DFT results

The Sb_Sn defect (next to 1 Ge, 1 Si and 2 Sn) in SnGe2Si4 (P1) (1 out of 4) was studied in DFT (r2SCAN), where its density of states within about 0.4 eV of the Fermi level equals 0.193 states/eV per atom.
Within DFT (PBEsol), the Cu_i⁰ defect in Cr4ZnCuS8 (I-4m2) (relative to the pure elements, supercell of 28 atoms) is found to have a defect formation energy of 0.8 eV.
Within DFT (r2SCAN), TaGe2 (P6222) is found to have a lattice constant a of 4.971 Å, a lattice constant c of 6.741 Å, a density of 11.26 g/cm³, a mean distance to the nearest neighbour of 2.659 Å and a shortest distance between two atoms of 2.652 Å. When it is measured, a = 4.948 Å (CrSi2 type) and the density is 11.392 g/cm³ (CrSi2 type, X-ray density).
The (100) surface of CsCo2S2 (I4/mmm) (7.4 Å film) was studied in DFT (LDA), where its work function equals 3.5 eV.
The N_O defect in CdBa2PoO6 (Fm-3m) (1 out of 24) was studied in DFT (PBEsol), where its substitution energy equals 4.9 eV.
Within DFT (r2SCAN), the Ir4Sc2Mg2B(101) surface (I4/mmm) (film thickness 4.7 Å) is found to have a mean distance to the nearest neighbour of 2.251 Å, a distance between the film's outermost nuclei of 3.337 Å and a shortest distance between two atoms of 2.066 Å.
GaNaK2I4 (P2/m) was studied in hybrid DFT (HSE06), where its lattice constant a equals 8.411 Å, its lattice constant b equals 4.844 Å and its lattice constant c equals 8.429 Å.
The (100) surface of MgHgTe2 (Pmn21) (11.5 Å film) was studied in r2SCAN+rVV10+SOC (remark: doubtful: it includes the strain energy of another functional's geometry), where its surface energy equals 0.4 J/m².